DFT results

We ran LDA on a neutral Br vacancy (next to 3 V) in Br6 Mn1 V2 [C2/m] (27-atom simulation cell) (remark: not the ground state; doubtful: the moment doesn't fit the electron count, so bands are partly filled on this k-mesh) and found that its cell spin magnetic moment is 33.83 μ_B and its largest single-site spin moment (m_max) is 4.595 μ_B.
We ran r²SCAN on a Cd-on-Tl substitution (site 1 of 2) in Br4 K1 Na1 Tl2 [P2/m] (1 of 8 replaced) and found that its cell spin magnetic moment is 0.998 μ_B and its largest single-site spin moment (m_max) is 0.324 μ_B.
We ran r²SCAN on an In-on-Ir substitution (site 3 of 3) in Co1 Ir2 W1 [Amm2] (1 of 16 replaced) (remark: doubtful) and found that its cell spin magnetic moment is 8.787 μ_B.
We ran r²SCAN on a W-on-In substitution in chalcopyrite copper indium telluride (dopant: W, 10%) and found that its cell spin magnetic moment is 1 μ_B and its largest single-site spin moment (m_max) is 0.717 μ_B.
When a H-on-O substitution (site 1 of 4) in Gd3 O7 Sb1 [Cmcm] (1 of 28 replaced) is calculated with r²SCAN (remark: doubtful), the cell spin magnetic moment is 83.99 μ_B and the largest single-site spin moment (m_max) is 6.926 μ_B.
When Sn substituting for Bi (site 2 of 2) in BaBiO3 [R3] (1 in 8) is calculated with WC, the cell spin magnetic moment is 1 μ_B and the largest single-site spin moment (m_max) is 0.147 μ_B.
We ran r2SCAN+rVV10 on Ge substituting for N in Lu2C3N6 [R32] (1 in 18) and found that its cell spin magnetic moment is 1 μ_B and its largest single-site spin moment (m_max) is 0.100 μ_B.
We ran AM05 on Bi substituting for Si in Cu2ZnSiS4 [Pc] (1 in 4) (remark: doubtful: the moment doesn't fit the electron count, so bands are partly filled on this k-mesh) and found that its cell spin magnetic moment is 0.677 μ_B and its largest single-site spin moment (m_max) is 0.095 μ_B.